Simulation summary

r²SCAN ΔSCF predicts that an O atom (neighbours Zn at 2.16 Å (which has 4 O), Zn at 2.27 Å (4 O), In at 2.30 Å (5 O), In at 2.35 Å (6 O), In at 2.40 Å (6 O)) in In-Zn-O in the amorphous phase (In:Zn at. ratio 1:1) (non-defective cell, melt-quench realization 4) (remark: not checked against measurements; a learned potential made the glass) has an O 1s core-level binding energy shift relative to the O average in the defect-free film of -0.21 eV.